Calculated properties

| Crystal | Case | Theory | Remark | Isotropic ¹³⁹La hyperfine coupling a [MHz] | Axial ¹³⁹La hyperfine coupling b (A∥ = a + 2b) [MHz] |
|---|---|---|---|---|---|
| hexagonal lanthanum oxide | H–vacancy defect pair (H_{i}–V_{O}), charge -2, spin 3/2, on the O site with 4 La at a mean 2.39 Å, about C3v symmetry, nucleus: La with 7 O at 2.35 to 2.86 Å and 1 H at 2.44 Å, 6.07 Å from the atom with the most spin | r²SCAN on HSE06 geometries | hardly checked against measurements for such a metal; the ground state is unsure; the orbital term is left out, and may be large; the isotropic part lacks core polarization | 13.4 | 1.95 |